Computed values

According to DFT-r2SCAN, BaCu₂P₄ in Fddd, no. 70 has a magnitude of e²qQ/h at the Cu site of 8.21 MHz, a highest Cu NQR frequency of 4.26 MHz, an EFG Vzz (P) of -10.6 ×10²¹ V/m² and an asymmetry parameter of the electric field gradient at P of 0.71. At the DFT-r2SCAN level, SrPd₅Sb₂ in Immm, no. 71 shows a magnitude of e²qQ/h at the Sb site of 204 MHz and a highest Sb NQR frequency of 55.3 MHz. At the DFT-r2SCAN level, BaBe(PO₄)F in Cc, no. 9 shows a magnitude of e²qQ/h at the Be site of 0.092 MHz, a highest Be NQR frequency of 0.047 MHz, an EFG Vzz (P) of -1.71 ×10²¹ V/m², an asymmetry parameter of the electric field gradient at P of 0.03, an EFG Vzz (F) of 4.74 ×10²¹ V/m² and an asymmetry parameter of the electric field gradient at F of 0.08. At the DFT-r2SCAN level, Ta₃InB₂ in P6₃/mmc, no. 194 shows a magnitude of e²qQ/h at the B site of 0.262 MHz and a highest B NQR frequency of 0.131 MHz. At the DFT-r2SCAN level, La₂Sc₂As₂O in I4/mmm, no. 139 shows a magnitude of e²qQ/h at the Sc site of 21.9 MHz, a highest Sc NQR frequency of 4.67 MHz, an EFG Vzz (As) of 1.00 ×10²¹ V/m², an asymmetry parameter of the electric field gradient at As of 0.00, a magnitude of e²qQ/h at the As site of 7.55 MHz and a highest As NQR frequency of 3.77 MHz. According to r²SCAN+rVV10, C₁₀H₈Br₂N₂Pd in C2/c, no. 15 has a magnitude of e²qQ/h at the Br site of 310 MHz and a highest Br NQR frequency of 155 MHz. At the DFT-r2SCAN level, CrMn₄Ru in C2, no. 5 shows a magnitude of e²qQ/h at the Ru site of 41.5 MHz and a highest Ru NQR frequency of 11.9 MHz. At the DFT-r2SCAN level, CaHfWO₆ in P3̄1c, no. 163 shows a magnitude of e²qQ/h at the Hf site of 1018 MHz, a highest Hf NQR frequency of 218 MHz, an EFG Vzz (W) of 5.27 ×10²¹ V/m², an asymmetry parameter of the electric field gradient at W of 0.00, an EFG Vzz (O) of 1.26 ×10²¹ V/m² and an asymmetry parameter of the electric field gradient at O of 0.21.